When Mg2Y2Au2AgZn (space group P-4m2) is calculated with PET-MAD-S 1.6 (machine-learned potential), the shear modulus (VRH average) is 15.58 GPa, the modulus of elasticity (Hill average) is 43.34 GPa, the elastic tensor component C11 is 88.55 GPa, the elastic tensor component C12 is 52.83 GPa, the elastic tensor component C13 is 57.25 GPa and the elastic tensor component C33 is 85.77 GPa.

We ran PBEsol on InGaSb2 (space group P3m1) and found that its shear modulus (VRH average) is 23.33 GPa, its modulus of elasticity (Hill average) is 59.91 GPa, its elastic tensor component C11 is 81.76 GPa, its elastic tensor component C12 is 29.18 GPa, its elastic tensor component C13 is 26.29 GPa and its elastic tensor component C33 is 88.71 GPa.

We ran r2SCAN on CaHg3F8 (space group Pm-3m) and found that its shear modulus (VRH average) is 24.69 GPa, its modulus of elasticity (Hill average) is 68.55 GPa, its maximum zone-centre vibrational frequency of the computational cell is 380.9 cm-1, its alloy formation enthalpy from the Fm-3m parent compounds CaF2 and HgF2 is 0.287 meV per atom, its Poisson's ratio (Voigt–Reuss–Hill average) is 0.388 and its aggregate compressional wave velocity VP is 4.173 km/s.

We ran SevenNet-0 (machine-learned potential) on Eu2Ag2Al (space group Immm) and found that its shear modulus (VRH average) is 13.19 GPa, its modulus of elasticity (Hill average) is 35.98 GPa, its Poisson's ratio (Voigt–Reuss–Hill average) is 0.364, its aggregate compressional wave velocity VP is 2.977 km/s, its transverse elastic wave velocity in the polycrystal is 1.378 km/s and its θD from the mean sound velocity is 155.7 K.